an O vacancy near the interface of amorphous Al2O3 on bixbyite In2O3(001), 0.0 Å into the amorphous Al2O3 from interface 2 by HSE06 (remark: one site in one model; one charge is only metastable; a nearby site is lower; a lower state of another sort isn't counted; includes a wider rearrangement of the stack; a lower structure may be missing; this method missed its lab check) -> +2/+1 thermodynamic transition level with respect to the VBM of bixbyite In₂O₃ 3.08 eV